Calculated properties

zinc-blende boron arsenide, B vacancy, charge state -3 | HSE (remark: from a small supercell, whose images affect the defect strongly; a lower structure may have been missed; this charge state may not be the stable one) | d(vac–As) for the 4 As atoms closest to the vacancy: 1.96 Å
zinc-blende indium arsenide (space group F-43m, no. 216), In vacancy, charge state -3 | GGA-PBEsol (remark: from a small supercell, whose images affect the defect strongly; a lower structure may have been missed; this charge state may not be the stable one) | d(vac–As) for the 4 As atoms closest to the vacancy: 2.22 Å